DFT results

| Formula | Symmetry | Case | Method | Remark | Classical thermal barrier for hole capture from the 1D configuration-coordinate model, starting charge state 0 [eV] |
|---|---|---|---|---|---|
| bixbyite indium oxide | Ia3̄ | N at an interstitial site, μ_tot(q = +1) = 2 μB, μ_tot(q = 0) = 1 μB | HSE06 | the host also self-traps holes; such barriers missed their lab check, and real ones can be far lower | 0.36 |